BEEF-vdW predicts that Ge4 Hf1 Mn3 Zr1 (Fmm2) has a density of states within about 0.2 eV of the Fermi level of 0.406 states/eV per atom, a spin polarisation near the Fermi level of 7.94 % and a largest spin moment on one atom of 2.136 μB. GGA-PBEsol gives Cu15 Pd1 (P-6m2) a volume of 12 Å³/atom. TM predicts that Al3 Cu2 Ni2 (I4mm) (under biaxial strain of -1.2% in the (001) plane) has a density of states within about 0.2 eV of the Fermi level of 0.336 states/eV per atom. r²SCAN gives C2 Ge1 Si7 (Imm2) (under +1.5% shear between [010] and [001]) a mean distance to the nearest neighbour of 2.081 Å, a shortest distance from Ge to its first shell of neighbours of 2.306 Å and a longest distance from Ge to its first shell of neighbours of 2.328 Å. GGA-PBEsol gives HfTi3O8 (Cm) (+2% biaxial strain in the (100) plane) a volume of 12 Å³/atom. GGA-PBEsol predicts that Li6AsP (P-6m2) has a density of 2.035 g/cm³, a mean distance to the nearest neighbour of 2.483 Å, a lattice constant a of 4.269 Å, a lattice constant c of 7.625 Å and a mean distance from the P site to its 11 nearest neighbours of 2.636 Å. GGA-PBEsol predicts that Cs2Ca2AsSb (P4mm) has a formation energy of -0.9 eV/atom. OFR2 gives S2 Ta1 Te2 W1 (P3m1) (under biaxial strain of -1.2% in the (0001) plane) (remark: doubtful: the average over energy may be far from the value at the Fermi level itself, and can even change the other way) a density of states within about 0.4 eV of the Fermi level of 0.502 states/eV per atom.